When the La_{Mg}⁰ defect (site 2 of 2) in hexagonal Mg₂La (space group P6₃/mmc) (36-atom cell) is calculated with r2SCAN, the mean outward shift of the defect site's first shell of neighbours is 0.119 Å and the largest shift of a host atom is 0.186 Å. When monoclinic TiMoS₄ (space group Cm) is calculated with r2SCAN+D3(BJ), the formation energy is -1.20 eV/atom.